First-principles data

transition-state theory on r2SCAN+rVV10 predicts that the reaction O-H* + SiMe3(NMe2) → O-SiMe3* + HNMe2 (SiMe3(NMe2) = (dimethylamino)trimethylsilane) on OH-terminated amorphous Al2O3 (7.2 OH nm⁻²) (10 Pa gas pressure, 1.11 nm² cell) (remark: this method missed its lab check on sticking probabilities; a higher saddle may lie on the way; one patch of a glass that a learned potential made; the saddle may be that of another motion; the slab has a lower form) has an Arrhenius activation energy Ea with the adsorbed state as initial state, T = 250 °C of 0.80 eV, a log₁₀ of the Arrhenius prefactor for the surface reaction starting from the adsorbed state, in s⁻¹, at 250 °C of 13.1, a base-10 logarithm of the unimolecular rate constant from the adsorbed state in s⁻¹ at 250 °C of 5.4, a log10(k_rev/s⁻¹) at 250 °C of 12.8 and a log10 of the reaction probability per surface collision at 250 °C of -4.8.

HSE06 on r2SCAN+rVV10 geometries gives cubic rocksalt (B1) Al0.75Sc0.25N with 12.5% indium substitution on the cation sublattice (fully relaxed, single Al30Sc12In6N48 SQS) (remark: not checked against measurements) a VBO vs. wurtzite phase, anion-site alignment of 0.97 eV and a conduction-band offset relative to the wurtzite phase, aligned at the anions of -0.16 eV.

HSE06 on r2SCAN geometries predicts that an O atom (bonded to 1 Ga and 2 Zn; 3.71 Å from the defect) at interstitial H (charge +1; as a hydroxyl; nearest metals Ga at 2.3 Å, Zn at 2.4 Å, Zn at 2.5 Å, Zn at 2.6 Å and In at 3.1 Å) in amorphous multicomponent oxide with In, Ga and Zn cations in a mole ratio of 1:1:2 (remark: such values missed their lab check; a learned potential made the glass) has an oxygen-17 quadrupolar coupling C_Q of 5.32 MHz.

ωB97M-V//r2SCAN+rVV10 predicts that (cyclopentadienyl)tris(dimethylamido)zirconium adsorbed on OH-terminated amorphous SiO2 (4.1 OH nm⁻²) (simulation cell cross-section 1.45 nm²) (remark: not checked against measurements; one patch of a glass that a learned potential made; the slab has a lower form) has an adsorption energy for molecular (undissociated) adsorption, negative if favorable of -1.31 eV.

optB88-vdW//rev-vdW-DF2 gives the reaction CuCl* → Cu* + Cl* on Al-terminated θ-CuAl2(001) precovered with 21.9 Cu per nm² (1.46 nm² cell) (remark: the same calculation in rev-vdW-DF2 missed its lab check on clean surfaces' barriers; the layer has a lower arrangement that the search missed; the surface itself rearranges; the layer rearranges into a lower form than its reference; the layer is metastable; no saddle was found on the path; a reactant or product has no intact minimum) an apparent barrier along the proposed path, referenced to the gas-phase reactant of -3.11 eV.

HSE06 hybrid DFT predicts that manganese incorporated on the silicon sublattice (Mn_Si) in β-trisilicon tetranitride (space group P63/m) (charge -2, spin 5/2, about Cs symmetry, nucleus: N with 3 Si at 1.73 to 1.76 Å, 3.05 Å from the atom with the most spin) has a site-projected net spin of p character (PAW sphere) of 0.008 electrons.

HSE06 hybrid DFT predicts that N on C's site next to interstitial H in 4H-SiC (space group P63mc) (4H polytype, charge +1, spin 1/2, on the quasi-cubic site of C, about Cs symmetry, nucleus: Si with 4 C at 1.88 to 1.91 Å and 1 H at 2.00 Å, 2.0 Å from the atom with the most spin) (remark: this charge is never the stable one; the isotropic part lacks core polarization) has a ²⁹Si a_iso of -43.8 MHz and a silicon-29 dipolar hyperfine coupling constant (A∥ − A_iso)/2 of 0.55 MHz.

DFT-LDA gives Hf0.5Zr0.5O2:Ti (Pca2₁, Ti on 6.25% of cation sites) (ε = +2% (biaxial), (001) film, Hf15Zr15Ti2O64 SQS supercell, uniform P reversal, oxygen moving across the cation planes via a Pbcm structure) (remark: not checked against measurements) a switching barrier Eb of 137.1 meV per formula unit, an energy of the switched state relative to the initial state, with the dopant sites unchanged of 0.5 meV per formula unit and a Ps = ΔP/2 along the c axis of 70.8 μC/cm².

HSE06 ΔSCF on r2SCAN geometries predicts that a nitrogen vacancy complexed with hydrogen at an interstitial site (V_N–H_i) in sinoite (disilicon dinitride oxide) (charge -2, atom: N with 3 Si at 1.68 to 1.93 Å, 2.5 Å from the defect) (remark: such values missed their lab check) has a N 1s core-electron binding energy shift (ΔCEBE) relative to the pristine lattice of -2.49 eV.

r2SCAN meta-GGA gives an O atom (bonded to 4 In at 2.15 to 2.30 Å) in amorphous multicomponent oxide with In, Ga and Zn cations in a mole ratio of 4:2:3 (undefected host, quenched structure no. 6) (remark: such values missed their lab check; a learned potential made the glass) an oxygen-17 quadrupolar coupling C_Q of 2.34 MHz and an asymmetry parameter of the nuclear quadrupole interaction of 0.25.

r2SCAN meta-GGA predicts that Cl on Si's site in RhSi (space group Pnma) has a relaxation volume V_rel calculated with a supercell of 192 lattice sites of 6.0 Å3, a nearest defect atom–Rh distance of 2.42 Å, a Δr(Cl), displacement of the defect atom from the site centre of 0.14 Å and a Bader charge of the Cl defect atom of -0.48 e.

r2SCAN on r2SCAN+rVV10 geometries predicts that a free-standing HfO2 slab (parent phase: tetragonal P42/nmc, orientation: (110), cation layers: 2) (Miller indices referred to a 3.6 × 3.6 × 5.2 Å cell, 2 H2O adsorbed per 26 Å² surface cell on each side) (remark: not checked against measurements) has an energy with respect to the bulk monoclinic (P21/c) phase and isolated H2O at 0 K of -71.0 meV per cation and an energy of the uncleaved crystal above the bulk monoclinic phase (space group P21/c) of 147.5 meV per cation.